With GFN1-xTB (tight binding), we obtain for Ga3 In2 P5 (Cm) (+2.4% strain applied along the [010] axis) a V/N of 23.9 A^3/atom. With DFT-PBEsol, we obtain for Al2 Mg1 S2 Se2 (P-4) a V/N of 23.3 A^3/atom. Calculations on Sc2Ir (I4/mcm) with DFT-PBEsol yield a V/N of 19.6 A^3/atom. With DFT-PBEsol, we obtain for Br1 I1 K1 Rb1 (P4/mmm) a V/N of 42.1 A^3/atom.